Calculated properties

Q: What does r²SCAN+rVV10 give for NaB6C6N12H30I (R-3)?
A: The 1s orbital population per H atom (occupied states) is 0.7, the DOS-weighted average of E − E_VBM over occupied H 1s states is -4.86 eV, the 5p orbital population per I atom (occupied states) is 5.6 and the DOS-weighted average of E − E_VBM over occupied I 5p states is -0.21 eV.

Q: What does r2SCAN give for the titanium chromium aluminum carbide TiCrAlC (P-3m1)?
A: The 3d orbital population per Ti atom (occupied states) is 2.9, the occupied Ti 3d band centre relative to EF is -2.39 eV, the 3d orbital population per Cr atom (occupied states) is 5.1, the occupied Cr 3d band centre relative to EF is -2.50 eV, the 3p orbital population per Al atom (occupied states) is 2.3 and the occupied Al 3p band centre relative to EF is -3.17 eV.

Q: What does r2SCAN give for AuCsO8Se2 (C2/m)?
A: The 5p orbital population per Cs atom (occupied states) is 6.0, the DOS-weighted average of E − E_VBM over occupied Cs 5p states is -5.10 eV, the 5d orbital population per Au atom (occupied states) is 8.8, the DOS-weighted average of E − E_VBM over occupied Au 5d states is -3.33 eV, the 4p orbital population per Se atom (occupied states) is 1.5 and the DOS-weighted average of E − E_VBM over occupied Se 4p states is -5.39 eV.

Q: What does r²SCAN+rVV10 give for the magnesium zirconium chloride MgZrCl6 (P-31c)?
A: The 4d orbital population per Zr atom (occupied states) is 2.4, the 3p orbital population per Cl atom (occupied states) is 5.5 and the DOS-weighted average of E − E_VBM over occupied Cl 3p states is -1.38 eV.

Q: What does r²SCAN+rVV10 give for ordered CuIn0.5Al0.5Te2 (I-4)?
A: The 5s orbital population per Te atom (occupied states) is 1.7, the DOS-weighted average of E − E_VBM over occupied Te 5s states is -11.75 eV, the 5p orbital population per Te atom (occupied states) is 4.5 and the DOS-weighted average of E − E_VBM over occupied Te 5p states is -3.29 eV.

Task: estimate the r²SCAN+rVV10 result for the lithium scandium iodide LiSc3I8 (R-3m).
Answer: 3d orbital population per Sc atom (occupied states) 1.8, occupied Sc 3d band centre relative to EF -3.21 eV, 5p orbital population per I atom (occupied states) 5.4 and occupied I 5p band centre relative to EF -4.41 eV

Task: estimate the r2SCAN result for Ca3PtIn3Si2 (P-62m).
Answer: 5d orbital population per Pt atom (occupied states) 9.1, occupied Pt 5d band centre relative to EF -3.05 eV, 5s orbital population per In atom (occupied states) 1.2, occupied In 5s band centre relative to EF -5.86 eV, 5p orbital population per In atom (occupied states) 2.4 and occupied In 5p band centre relative to EF -3.02 eV

Task: estimate the r2SCAN result for the Mg-In-Sn compound Mg6In12Sn (R-3m).
Answer: 5p orbital population per Sn atom (occupied states) 3.3 and occupied Sn 5p band centre relative to EF -2.62 eV

Task: estimate the r2SCAN result for BSi6Y10 (P-31m).
Answer: 4d orbital population per Y atom (occupied states) 2.0, occupied Y 4d band centre relative to EF -2.00 eV, 3p orbital population per Si atom (occupied states) 3.2, occupied Si 3p band centre relative to EF -1.99 eV, 2p orbital population per B atom (occupied states) 2.5 and occupied B 2p band centre relative to EF -1.08 eV

Task: estimate the r2SCAN result for the La-Cu-Ag compound La4CuAg (P4/mmm).
Answer: 4d orbital population per Ag atom (occupied states) 9.7 and occupied Ag 4d band centre relative to EF -5.08 eV

Q: What does r²SCAN+U give for Mo2Ni3O11Se (P-1)?
A: The 3d orbital population per Ni atom (occupied states) is 8.2, the DOS-weighted average of E − E_VBM over occupied Ni 3d states is -2.78 eV, the 4d orbital population per Mo atom (occupied states) is 3.3, the DOS-weighted average of E − E_VBM over occupied Mo 4d states is -4.89 eV, the 4p orbital population per Se atom (occupied states) is 2.1 and the DOS-weighted average of E − E_VBM over occupied Se 4p states is -4.89 eV.

Task: estimate the r2SCAN result for the Ba-Pd-Sn compound BaPdSn6 (P4/mmm).
Answer: 5p orbital population per Sn atom (occupied states) 2.6 and occupied Sn 5p band centre relative to EF -3.18 eV